Computed values

1. a free-standing (010) film of 6 cation layers cut from polar orthorhombic (Pca21) Hf0.5Zr0.5O2, polar axis c, Hf and Zr in alternate planes, with 2 × (O replaced by NH) on each face per 27 Å² cell: r2SCAN+rVV10 (remark: not checked against measurements) change from the bulk in the spacing between cation layers 1 and 2 (counted from the surface, mean of both faces) -6.8 %, change from the bulk in the spacing between cation layers 2 and 3 (counted from the surface, mean of both faces) -0.1 %, change from the bulk in the spacing between cation layers 3 and 4 (counted from the surface, mean of both faces) -0.8 %
2. unsupported 5-cation-layer ZrO2 (211) slab cleaved from the antipolar Pbca phase, indexing cell 10.1 × 5.3 × 5.1 Å, biaxial strain: -1.5%, adsorbates: none: r2SCAN+rVV10 (remark: this method missed its lab check) change from the bulk in the spacing between cation layers 1 and 2 (counted from the surface, mean of both faces) 0.5 %, change from the bulk in the spacing between cation layers 2 and 3 (counted from the surface, mean of both faces) 0.2 %